* K2ZrGe2O7 [C2/c], Ge on Zr's site, in the growth that favours it most: r2SCAN with HSE06 band edges (remark: further charges may be stable) defect formation energy with EF halfway between the VBM and CBM 0.76 eV
* HgCd2Te2Se [Cmc2_1], fluorine substitutional on selenium, in the growth limit that most favours this defect: r2SCAN+rVV10 with HSE06 band edges defect formation energy with EF halfway between the VBM and CBM 0.89 eV
* Ba2MgBiSb [Cmc2_1], lanthanum substitutional on barium, Wyckoff position 4a at (0, 0.03, 0), chemical potentials most favourable to the defect: r2SCAN+rVV10 with HSE06 band edges (remark: further charges may be stable) defect formation energy with EF halfway between the VBM and CBM -0.08 eV
* Sr6ZrO8 [Fm-3m], lanthanum substitutional on strontium, in the growth limit that most favours this defect: r2SCAN with HSE06 band edges (remark: further charges may be stable) defect formation energy with EF halfway between the VBM and CBM -1.44 eV